HfPtS$_{4}$ in P2/m, No. 10, 2D sheet, 2 layers by HSE06 (remark: doubtful: the cells may differ in a second way, such as a distortion that only some of them made, so their differences needn't come from the stated change) → calculated energy band gap 1.72 eV
ordered Sr$_{0.5}$Ca$_{1.5}$HfSnO$_{6}$ in P$\bar{4}$, No. 81 by PBEsol → electron effective mass m* 0.39 mₑ
Cd2ZnTe3 in P3m1, (11-20) surface, 9.2 Å film by PBE → ionization potential (IP) 5.30 eV
B3 beryllium telluride by PET-OMAD-S (machine-learned potential) → average volume per atom 22.1 Å³ per atom
delta′-niobium nitride in P6$_{3}$/mmc, No. 194, (10$\bar{1}$0) face, 7.7 Å film by PBE → work function φ 3.61 eV; vs experimental value: NbN (phase not stated): work function = 3.92 eV
ordered Sn$_{0.25}$Ge$_{0.25}$Si$_{0.5}$O$_{2}$ in C2, No. 5, V$_{O}^{0}$ center (site 3 of 4), 24-atom cell by PBEsol+D3 → calculated widest band gap in the vicinity of the Fermi level 3.386 eV, calculated E$_{LUMO}$ − E$_{HOMO}$ 3.386 eV
NaPd$_{3}$ in I4/mmm, No. 139, (100) face, 5.9 Å film by PBEsol → work function φ 4.00 eV
Co$_{2}$NiSi$_{6}$ in Immm, No. 71, (100) face, 7.5 Å film by PBE (remark: doubtful: it includes the strain energy of another functional's geometry) → surface energy per unit area 1.54 J/m²
In$_{2}$AgSn in P4/mmm, No. 123 by PW91 (remark: doubtful) → average band velocity magnitude at E$_{F}$ 7.897 10⁵ m/s
Sn3CGe2 in P3m1, (11-20) surface, 4.1 Å film by r2SCAN → CBM depth below vacuum 4.11 eV
ordered MgS$_{0.25}$Te$_{0.75}$ in P3m1, No. 156, V$_{Mg}^{0}$ center (site 2 of 4), 32-atom cell by PBE+D3(BJ) (remark: doubtful: the moment doesn't fit the electron count, so bands are partly filled on this k-mesh) → net spin magnetic moment per cell 0.609 μ_B, maximum local spin moment 0.095 μ_B
ordered CdSe$_{0.5}$Te$_{0.5}$ in P3m1, No. 156, (11$\bar{2}$0) face, 11.1 Å film by HSE06@PBE → calculated direct band gap 1.973 eV
InGa5P3Sb2As in Pm by PET-OMat-S (machine-learned potential) → average volume per atom 25.1 Å³ per atom
CsRbAgSbCl$_{6}$ in F$\bar{4}$3m, No. 216 by LDA → polycrystalline shear wave velocity 1.810 km s⁻¹, Debye temperature derived from elastic moduli 199.1 K
C49-titanium disilicide, (001) face, 3.6 Å film by PBE → work function φ 4.32 eV; vs experimental value: TiSi2 (Fddd): work function = 3.95 eV
Li$_{4}$Ag$_{2}$InBi in R3m, No. 160 by MACE-MPA-0 (machine-learned potential) → bulk modulus K 35 GPa
ordered MgGe$_{0.5}$Si$_{0.5}$N$_{2}$ in Pc, No. 7 by r2SCAN → heat of formation -1.09 eV per atom
Mg$_{2}$ZnO$_{3}$ in C2/m, No. 12 by PBE → heat of formation -2.26 eV per atom
SiC$_{2}$N$_{4}$ in Pn$\bar{3}$m, No. 224 by WC → heat of formation -0.23 eV per atom
B6As in R-3m, Te substituting for As, 1 in 4 by PBEsol → substitution energy 2.92 eV
LiNbO3, (0001) film, about 9 Å thick, with H for the outermost Li by LDA → ionization potential (IP) 8.20 eV
Ti$_{3}$Pb, thin film exposing the (0001) face, about 10 Å thick, with Sn for the outermost Pb by LDA → density of electronic states g(E) within roughly 0.2 eV on either side of the Fermi level 1.516 states/eV per atom, spin polarization near E$_{F}$ -2.41 %, maximum local spin moment 0.216 μ_B
MnCoNi2 in Pmmm by SevenNet-0 (machine-learned potential) (remark: not the ground state) → heat of formation 0.02 eV per atom
FeNi$_{3}$B$_{4}$ in Pm, No. 6 by PBEsol → heat of formation -0.36 eV per atom